Compound, Case, Theory, Remark, log10(k/s⁻¹) from the adsorbed state at 300 °C, log10(k/s⁻¹) from the adsorbed state at 400 °C
amorphous Si3N4 with 4.3 NH2 and 4.3 NH per nm², "reaction NH2* + H2S → SH* + NH3 (surface group's replacement), 1.16 nm² cell", transition-state theory on r2SCAN+rVV10, not checked against measurements; a higher saddle may lie on the way; its edge-sharing tetrahedra may be unusually reactive; one patch of a glass that a learned potential made, 2.2, 3.6